Computed values

- zinc blende ZnS in F-43m, cubic, +1% biaxial strain parallel to (001): DFT-PBEsol density 4.184 g/cm³, mean distance to the nearest neighbour 2.325 Å, shortest distance from Zn to its first shell of neighbours 2.325 Å, longest distance from Zn to its first shell of neighbours 2.325 Å, strain normal to the (001) plane -1.230 %; vs experiment: unstrained ZnS (sphalerite, F-43m): density 4 g/cm³ (298 K)
- AuPb4 in Ccce, on the lattice of AuSn4: WC computed band gap 0.00 eV